* UZr$_{2}$C$_{3}$ (C2/m, no. 12): r²SCAN volume 14 Å³/atom
* Ta$_{49}$As$_{6}$Se$_{17}$ (Pm, no. 6): r2SCAN+rVV10 volume 18 Å³/atom
* CaY4N4 (P2/m): r²SCAN volume 17 Å³/atom
* PtAg$_{2}$ (Cmcm, no. 63): r2SCAN+rVV10 volume 16 Å³/atom
* LaLuSi$_{2}$B$_{2}$O$_{10}$ (Pc, no. 7): HSE volume 11 Å³/atom
* Ag31Cu15Hg2(PO4)16 (P1): r²SCAN volume 13 Å³/atom
* Zn$_{15}$Hf$_{16}$RuO$_{48}$ (P1, no. 1): HSE volume 12 Å³/atom
* NiAsTe (P2$_{1}$3, no. 198): r²SCAN volume 19 Å³/atom